Simulation summary

RPBE//r²SCAN+rVV10 gives the reaction N-H* + AlMe2(OiPr) → N-AlMe(OiPr)* + CH4 (first ligand exchange) on NH2/NH-terminated β-Si3N4(0001) (6.0 NH2 nm⁻², 6.0 NH nm⁻²) (1.50 nm² surface cell) (remark: not checked against measurements) an adsorption energy before reaction (negative if bound) of -0.41 eV, an energy change on going from the separated reactants to the separated products of -0.83 eV, a reaction energy from separated reactants to separated products, best site found of -0.75 eV, a ΔE_rxn from the separated reactants to the adsorbed products, prior to desorption of -0.64 eV and an E_des (product) of -0.19 eV.
RPBE//r²SCAN+rVV10 gives the reaction O-H* + SiH(NMe2)3 → O-SiH(NMe2)2* + HNMe2 (first ligand exchange) on amorphous SiO2 with 4.1 OH per nm² (1.45 nm² cell) (remark: not checked against measurements; one patch of a glass that a learned potential made) an adsorption energy before reaction (negative if bound) of 0.16 eV, an energy change on going from the separated reactants to the separated products of -0.57 eV, a reaction energy from separated reactants to separated products, best site found of -0.75 eV, a ΔE_rxn from the separated reactants to the adsorbed products, prior to desorption of -0.35 eV and an E_des (product) of -0.22 eV.
HSE06-D3(BJ)//r²SCAN+rVV10 with a CCSD(T) cluster correction gives the etch step (*Si)GeCl3 + H(g) → *Si• + GeHCl3(g) (H• breaking the last Ge-Si back bond, from the Ge side) on Si(111) terminated with one H per outermost Si atom (1.15 nm² surface cell) (remark: not checked against measurements) an adsorption energy before reaction (negative if bound) of 0.00 eV and an energy change of reaction, separated reactants to products after desorption of -0.39 eV.
RPBE//r²SCAN+rVV10 predicts that the reaction Ge2H6(g) → Ge2H5* + H* (dissociative adsorption; Ge2H5 goes to the Ge atom and H to the Si atom) at the two atoms of one dimer (bare Si and bare Ge) on otherwise H-terminated Si(001)-(2×1) (2.36 nm² surface cell) (remark: not checked against measurements) has an adsorption energy before reaction (negative if bound) of 0.07 eV and an overall reaction energy, from the separated reactants to the product of -1.45 eV.
HSE06-D3(BJ)//r²SCAN+rVV10 gives the etch step (*Ge)(*GeH)2GeH + H2(g) → (*Ge)(*GeH)GeH2 + *GeH2 (H2 breaking the Ge-Ge chain bond) on Ge(110) with a single hydrogen atom chemisorbed on each first-layer germanium atom (1.36 nm² surface cell) (remark: not checked against measurements) a reactant adsorption energy (negative if bound) of -0.05 eV and an energy of the product state with respect to the non-interacting reactants of 0.89 eV.
HSE06-D3(BJ)//r²SCAN+rVV10 predicts that the reaction O-H* + MoO2Cl2 → O-MoO2Cl* + HCl (first ligand exchange) on hydroxylated anatase TiO2(001) with 4.7 terminal OH/nm² (1.28 nm² surface cell) (remark: not checked against measurements; a more strongly bound state lies off this path) has an adsorption energy before reaction (negative if bound) of -1.08 eV.
HSE06-D3(BJ)//r²SCAN+rVV10 gives the reaction O-Hf(NMe2)3* + H2O → O-Hf(NMe2)2(OH)* + HNMe2 (co-reactant's ligand exchange; following O-H* + Hf(NMe2)4 → O-Hf(NMe2)3* + HNMe2; the grafted Hf is bonded to one O and one OH of the surface) on non-crystalline InGaZnO4 with 6.9 surface OH per nm² (1.16 nm² surface cell) (remark: not checked against measurements; one patch of a glass that a learned potential made) an adsorption energy before reaction (negative if bound) of -1.07 eV and a reaction energy from separated reactants to separated products, best site found of -1.04 eV.
RPBE//r²SCAN+rVV10 predicts that the reaction N-H* + GaMe3 → N-GaMe2* + CH4 (first ligand exchange) on GaN(10-10) with Ga-NH2 and N-H surface groups, one on each top Ga and N atom (0.99 nm² surface cell) (remark: not checked against measurements) has an adsorption energy before reaction (negative if bound) of 0.15 eV, an energy change on going from the separated reactants to the separated products of -0.56 eV, a reaction energy from separated reactants to separated products, best site found of -0.57 eV, a ΔE_rxn from the separated reactants to the adsorbed products, prior to desorption of -0.43 eV and an E_des (product) of -0.13 eV.